Simulation summary

Q: What does r2SCAN give for Ba2 Hf1 Ir1 O6 [R3̄m]?
A: The ΔHf is -2.76 eV/atom.

Q: What does r2SCAN+rVV10 give for Fe2 S2 Se1 [R3̄m]?
A: The mass density is 4.58 g/cm^3, the energy above the lowest-energy combination of other phases is 111 meV per atom and the cohesive energy (E_coh) is 4.13 eV/atom.

Task: estimate the HSE06+D3 result for Co1 Hf1 S3 [P3̄m1] (remark: the magnetic order is undecided).
Answer: net magnetic moment μ 0.00 μB/atom

Q: What does r2SCAN+rVV10 give for Cd12 Na2 S13 Se2 [P1]?
A: The calculated Eg is 0.71 eV.

Task: estimate the r2SCAN result for Ga3 Lu1 O6 [Aea2].
Answer: mass density 7.87 g/cm^3, energy above the lowest-energy combination of other phases 71 meV per atom and cohesive energy (E_coh) 5.47 eV/atom

Q: What does r2SCAN+U give for Mn1 O2 Zn1 [P3m1]?
A: The spin-spiral energy gain over the lowest collinear state is 10.8 meV per magnetic atom, the spin-spiral rotation angle per unit length is 731 ° per nm, the spin-spiral period is 5 angstrom and the deviation from collinearity of the nearest mutually rotated spins in the spin spiral is 60 degrees.

Task: estimate the r2SCAN result for the (110) surface of Cd6BeNiCr16S32 [Cm] (remark: may be polar).
Answer: surface energy 0.98 J/m²

Q: What does r2SCAN give for Mg3 N3 Sc1 [P2/m]?
A: The net magnetic moment μ is 0.00 μB/atom.

Task: estimate the r2SCAN+rVV10 result for ScGa2CrSe6 [Cm].
Answer: ΔHf -1.00 eV/atom

Q: What does r2SCAN give for Ti8ReFe7 [Pm-3m]?
A: The mass density is 7.65 g/cm^3, the energy above the lowest-energy combination of other phases is 14 meV per atom, the cohesive energy (E_coh) is 5.10 eV/atom and the total density of states (TDOS) at EF is 0.20 per eV per atom.

Task: estimate the r2SCAN result for ZrTi2C [R-3m].
Answer: ΔHf -0.53 eV/atom

Q: What does r2SCAN+U+rVV10 give for Bi1 Fe3 O6 [P6₃/mcm]?
A: The calculated direct gap Eg^dir is 1.12 eV.